First-principles data

compound & space group & case & functional & result & expt. \\
\hline
orthorhombic TiNbCo$_4$Al$_2$ & Pmm2, #25 & uniaxially strained by +1% along [001] & PET-OMat-S (machine-learned potential) & average volume per atom 13 Å³ per atom & - \\
monoclinic InGaO$_3$ & Cm, #8 & +3% strain along [010], no Poisson relaxation & PBE+D3(BJ) & calculated smallest valence-to-conduction band gap at the same k-point 1.232 eV & unstrained InGaO3 (β-Ga2O3 type, C2/m): band gap = 3.3 eV (approximate) \\
cubic tungstia & - & - & PBEsol & modulus of rigidity (Hill average) 131.4 GPa; E$_{Hill}$ 335.5 GPa; energy relative to the P6/mmm phase 0.62 meV per atom; Poisson's ratio (Voigt–Reuss–Hill average) 0.277; speed of sound (longitudinal, polycrystalline) 7.810 km/s & - \\
rhombohedral ordered CdSe$_{0.5}$Te$_{0.5}$ & R3m, #160 & - & PBE0 & calculated electronic band gap 1.5 eV & - \\